{"formula": "Cu2Sb-type MnAlGe", "sg": "P4/nmm", "xc": "HSE", "electronic density of states near the Fermi level (within about 0.4 eV) [states/eV per atom]": 0.287, "spin polarization around the Fermi energy [%]": -16.29, "largest on-site spin moment [Bohr magnetons]": 3.874, "expt.": "ordered moment 1.7 μB (Cu2Sb type, for Mn, M(I) site)"}
{"formula": "ordered Hf0.8Zr0.2SeTe", "sg": "P3m1", "case": "neutral vacant Hf site (Va(Hf)) (site 2 of 4), supercell size: 45 atoms", "xc": "optB86b-vdW", "electronic density of states near the Fermi level (within about 0.4 eV) [states/eV per atom]": 0.256}
{"formula": "LuPdSn", "sg": "P31m", "case": "Sc substituting for Lu, 1 in 9", "xc": "HSE", "electronic density of states near the Fermi level (within about 0.4 eV) [states/eV per atom]": 0.323}
{"formula": "AlAg6", "sg": "R-3", "case": "neutral vacant Ag site (Va(Ag)), supercell size: 28 atoms", "xc": "MVS", "electronic density of states near the Fermi level (within about 0.4 eV) [states/eV per atom]": 0.277}